Calculated properties

Q: What does HSE06 give for an Al atom occupying a Ge lattice site in ordered Sn₀.₂₅Ge₀.₇₅Te (space group #160) (1/12 substitution)?
A: The ΔE_sub is -0.07 eV.

Q: What does HSE06 give for a W atom occupying a Hf lattice site in Sc₃HfPd₄ (space group #166) (1/4 substitution) (remark: doubtful)?
A: The ΔE_sub is 3.37 eV.

Task: estimate the HSE06 result for a Hf atom occupying a Ti lattice site (next to 2 Al and 10 Ti) in Ti₈Al (space group #139) (1/24 substitution).
Answer: ΔE_sub 0.25 eV

Q: What does vdW-DF-cx give for a Sb atom occupying a Ti lattice site in CaTi₂O₄ (space group #63) (1/12 substitution) (remark: doubtful: it includes the strain energy of another functional's geometry)?
A: The ΔE_sub is 6.71 eV.

Task: estimate the MACE-MPA-0 (machine-learned potential) result for an I atom occupying a Te lattice site (next to 3 Pd) in HfPdTe₄ (space group #164) (1/16 substitution) (remark: doubtful: it includes the strain energy of another functional's geometry).
Answer: ΔE_sub 0.02 eV

Q: What does LDA give for an Ir atom occupying a Ga lattice site in rock-salt GaN (1/27 substitution) (remark: doubtful: it includes the strain energy of another functional's geometry)?
A: The ΔE_sub is 2.16 eV.

Q: What does PBEsol give for a Sb atom occupying a Se lattice site (site 2 of 2) in ordered Mg₀.₅Cd₀.₅Se₀.₇₅Te₀.₂₅ (space group #5) (1/12 substitution)?
A: The ΔE_sub is 2.66 eV.

Task: estimate the HSE06 result for a Sr atom occupying a La lattice site in La₂Ag₃CuAl₄ (space group #21) (1/6 substitution).
Answer: ΔE_sub 0.85 eV

Task: estimate the PBEsol result for Si substituting for Sn in SnGe9 (space group I-4m2) (1 in 5).
Answer: ΔE_sub -0.18 eV

Q: What does r2SCAN give for a Si atom occupying a N lattice site (site 3 of 4) in ordered Y₃Sc₀.₅In₀.₅N₄ (space group #10) (1/16 substitution)?
A: The ΔE_sub is 5.29 eV.

Q: What does vdW-DF3-opt2 give for an Au atom occupying a Pd lattice site (next to 3 Al and 8 Mg) in ordered Mg₂PdGa₀.₅Al₀.₅ (space group #187) (1/8 substitution) (remark: doubtful: it includes the strain energy of another functional's geometry)?
A: The ΔE_sub is 0.33 eV.

Task: estimate the HSE06 result for Ba substituting for La in LaScGa2 (space group P4/mmm) (1 in 8) (remark: doubtful: it includes the strain energy of another functional's geometry).
Answer: ΔE_sub 1.08 eV

Task: estimate the r2SCAN result for Br substituting for Si in FeSi-type RuSi (space group P213) (1 in 16).
Answer: ΔE_sub 5.06 eV

Q: What does BEEF-vdW give for a Pt atom occupying a Li lattice site in LiLa₂FeO₆ (space group #148) (1/4 substitution) (remark: not the ground state)?
A: The ΔE_sub is 3.16 eV.

Task: estimate the HSE06+D3(BJ) result for a Se atom occupying a S lattice site (site 4 of 5) in Hf₂TaS₅Te (space group #156) (1/20 substitution).
Answer: ΔE_sub 0.59 eV

Q: What does r²SCAN+rVV10 give for a Fe atom occupying a Ta lattice site in thoreaulite (Ta₂SnO₆) (1/8 substitution) (remark: doubtful: it includes the strain energy of another functional's geometry)?
A: The ΔE_sub is 7.58 eV.